First-principles data

C15 CaPd2, Hf_Ca, Hf doping level: 12.5%
functional: DFT-PBEsol
lattice constant a: 7.578 Å
doped-site bond distance d_avg, averaged over the 16 nearest neighbours: 3.129 Å
atomic volume change ΔΩ/Ω_0: -1.179 %